{"compound": "ordered In₀.₂₅Ga₀.₂₅Al₀.₅N", "space_group": "P-42m, no. 111", "system": "+2.4% biaxial strain in the (110) plane", "method": "DFT (PBEsol)", "lowest optical-branch frequency at the BZ center (negative for an imaginary mode) [cm^-1]": 153.9, "mean κ_lat (T = 300 K) [W m⁻¹ K⁻¹]": 67.83, "lattice thermal conductivity perpendicular to the c axis at room temperature [W m⁻¹ K⁻¹]": 73.72, "c-axis phonon thermal conductivity κph at room temperature [W m⁻¹ K⁻¹]": 56.03, "lattice thermal conductivity (κxx + κyy + κzz)/3 at room temperature with one isotope per element [W m⁻¹ K⁻¹]": 68.90}
{"compound": "V₂Mn", "space_group": "I4/mmm, no. 139", "method": "DFT (PBEsol)", "volume [Å³/atom]": 11.9}
{"compound": "SrHfPdAs₂", "space_group": "I-4m2, no. 119", "system": "on the lattice of SrHfNiAs2", "method": "r2SCAN meta-GGA", "⟨dNN⟩ [Å]": 2.755, "average nearest-neighbor distance at the 8-coordinate Pd site [Å]": 2.730}
{"compound": "Ti₃Pt₄", "space_group": "I4/mmm, no. 139", "system": "+1.6% uniaxial strain along [100], other dimensions held", "method": "HSE06 hybrid DFT", "calculated E_gap [eV]": 0.00}
{"compound": "HfTaNiSi3", "space_group": "Amm2", "method": "vdW-DF3-opt2", "volume [Å³/atom]": 15.2}
{"compound": "CaAu₂Ga₃", "space_group": "P6/mmm, no. 191", "method": "TM", "volume [Å³/atom]": 18.7}
{"compound": "In₂AlP₂As", "space_group": "P3m1, no. 156", "system": "-4.5% biaxial strain in the (0001) plane", "method": "PET-MAD-S 1.6 (machine-learned potential)", "mean κ_lat (T = 300 K) [W m⁻¹ K⁻¹]": 30.64, "lattice thermal conductivity perpendicular to the c axis at room temperature [W m⁻¹ K⁻¹]": 32.46, "c-axis phonon thermal conductivity κph at room temperature [W m⁻¹ K⁻¹]": 27.01, "lattice thermal conductivity (κxx + κyy + κzz)/3 at room temperature with one isotope per element [W m⁻¹ K⁻¹]": 30.73}
{"compound": "ordered Cd₀.₇₅Hg₀.₂₅S₀.₇₅Se₀.₂₅", "space_group": "R3m, no. 160", "method": "r2SCAN meta-GGA", "formation energy [eV/atom]": -0.66}
{"compound": "ordered Ge₀.₂₅Si₀.₇₅", "space_group": "R-3, no. 148", "system": "+1% biaxial strain in the (0001) plane", "method": "GFN1-xTB (tight binding)", "electronic DOS in a window of about ±0.2 eV centered on the Fermi energy [states/eV per atom]": 0.132, "total energy per atom referenced to zero strain [meV per atom]": 1.648, "mean in-plane normal stress in the tension-positive convention [GPa]": 1.275}
{"compound": "LaCo2Ga5", "space_group": "Immm", "method": "SevenNet-l3i5 (machine-learned potential)", "shear modulus (VRH average) [GPa]": 25.39, "E_Hill [GPa]": 70.10, "ν (Hill average)": 0.380, "speed of sound (longitudinal, polycrystalline) [km s⁻¹]": 4.228, "vt (polycrystal) [km s⁻¹]": 1.857, "elastic-constant Debye temperature TD [K]": 242.4}
{"compound": "Ba₂CaRuS₆", "space_group": "I4/m, no. 87", "method": "SevenNet-l3i5 (machine-learned potential)", "shear modulus (VRH average) [GPa]": 17.18, "E_Hill [GPa]": 46.47, "second-order elastic constant C11 [GPa]": 89.29, "second-order elastic constant C12 [GPa]": 64.43, "second-order elastic constant C13 [GPa]": 23.53, "second-order elastic constant C33 [GPa]": 81.67}
{"compound": "BaTiNb₂O₈", "space_group": "P-3m1, no. 164", "system": "+1.5% uniaxial strain along [11-20]", "method": "HSE06 hybrid DFT", "calculated E_gap [eV]": 4.52}
{"compound": "KLaIn₂I₅Cl", "space_group": "P1, no. 1", "method": "HSE06 hybrid DFT", "calculated E_gap [eV]": 3.41}
{"compound": "CoSn₂ (cobalt distannide)", "space_group": "Fm-3m, no. 225", "method": "DFT (PBEsol)", "bulk modulus K [GPa]": 108}
{"compound": "Sc4Fe3RuIn4", "space_group": "Imm2", "method": "DFT (PBEsol)", "volume [Å³/atom]": 17.3}
{"compound": "GaGeSb", "space_group": "R-3m", "method": "MACE-MPA-0 (machine-learned potential)", "shear modulus (VRH average) [GPa]": 20.27, "E_Hill [GPa]": 53.39, "second-order elastic constant C11 [GPa]": 79.12, "second-order elastic constant C12 [GPa]": 34.85, "second-order elastic constant C13 [GPa]": 30.04, "second-order elastic constant C33 [GPa]": 90.36}
{"compound": "Hf₃NbGa₂N₂", "space_group": "P3m1, no. 156", "method": "RPA@r2SCAN", "formation energy [eV/atom]": -1.03}
{"compound": "NiTaO₄", "space_group": "F222, no. 22", "system": "on the lattice of FeTaO4", "method": "N12", "magnetic moment [μB/atom]": 0.00}
{"compound": "LaTi₂Ir₂", "space_group": "I4/mmm, no. 139", "method": "r2SCAN meta-GGA", "electronic DOS in a window of about ±0.2 eV centered on the Fermi energy [states/eV per atom]": 0.944, "directionally averaged bare plasma frequency [eV]": 3.407, "basal-plane Drude plasma energy ħω_p [eV]": 3.669, "intraband plasma frequency ωp (E ∥ c) [eV]": 2.811, "(ρλ)_avg over directions [10⁻¹⁶ Ω m²]": 14.14, "ρ0λ within the basal plane [10⁻¹⁶ Ω m²]": 12.37}
{"compound": "CaMgScWO₆", "space_group": "Cm, no. 8", "method": "DFT-LDA", "volume [Å³/atom]": 11.2}
{"compound": "ordered CdSn₀.₅Ge₀.₅P₂", "space_group": "I-4, no. 82", "method": "PET-MAD-S 1.6 (machine-learned potential)", "shear modulus (VRH average) [GPa]": 30.91, "E_Hill [GPa]": 80.16, "second-order elastic constant C11 [GPa]": 94.53, "second-order elastic constant C12 [GPa]": 52.60, "second-order elastic constant C13 [GPa]": 53.02, "second-order elastic constant C33 [GPa]": 86.16}
{"compound": "Ru₄NiPdAl₄", "space_group": "Amm2, no. 38", "system": "-0.5% uniaxial strain along [001]", "method": "r2SCAN meta-GGA", "lowest optical-branch frequency at the BZ center (negative for an imaginary mode) [cm^-1]": -40.10}
{"compound": "HfFe2Pd9", "space_group": "P-3m1", "method": "r2SCAN meta-GGA", "remark": "not the ground state", "electronic DOS in a window of about ±0.4 eV centered on the Fermi energy [states/eV per atom]": 0.619, "degree of spin polarisation around EF [%]": -30.90, "maximum phonon frequency at Γ (simulation cell) [cm^-1]": 229.0, "highest spin magnetic moment among all atomic sites [μ_B]": 3.666, "alloy formation enthalpy from the Pm-3m parent compounds FePd₃ and HfPd₃ [meV per atom]": 9.649}
{"compound": "W3Sn", "space_group": "Pm-3n", "method": "r2SCAN meta-GGA", "density ρ [g/cm3]": 16.68, "⟨dNN⟩ [Å]": 2.631, "a [Å]": 5.110, "average nearest-neighbor distance at the 14-coordinate W site [Å]": 2.970}
{"compound": "HfNbZnIn", "space_group": "P4mm, no. 99", "method": "RPA@r2SCAN", "formation energy [eV/atom]": -0.10}
{"compound": "ordered Mg₀.₅Zn₀.₅PbBr₄", "space_group": "C2/m, no. 12", "method": "DFT-LDA", "volume [Å³/atom]": 27.5}
{"compound": "Ga5N3As2", "space_group": "R3m", "system": "+2% biaxial strain in the (10-10) plane, other dimensions held", "method": "r2SCAN meta-GGA", "remark": "without LO-TO splitting", "highest phonon wavenumber at q = 0 (without LO–TO splitting) [cm^-1]": 617}
{"compound": "K₂CdBr₄", "space_group": "C2/m, no. 12", "method": "PET-OMAD-S (machine-learned potential)", "bulk modulus K [GPa]": 16}
{"compound": "Pd₃Ir₃GeSi₂", "space_group": "P-6, no. 174", "method": "r2SCAN meta-GGA", "formation energy [eV/atom]": -0.47}
{"compound": "GaAl₂N₃", "space_group": "I-4m2, no. 119", "system": "at 6 GPa", "method": "r2SCAN meta-GGA", "a [Å]": 3.096, "cell length c [Å]": 13.09, "density ρ [g/cm3]": 4.388, "⟨dNN⟩ [Å]": 1.883, "shortest Al–X distance (X in the first shell) [Å]": 1.872, "maximum first-shell Al–neighbour separation r_max [Å]": 1.879}
{"compound": "BeZnSnPbBi₄", "space_group": "I-4, no. 82", "method": "HISS", "calculated E_gap [eV]": 0.00}
{"compound": "In₂MnHgF₆", "space_group": "Fm-3m, no. 225", "method": "HSE06 hybrid DFT", "conduction-band effective mass [m0]": 1.41}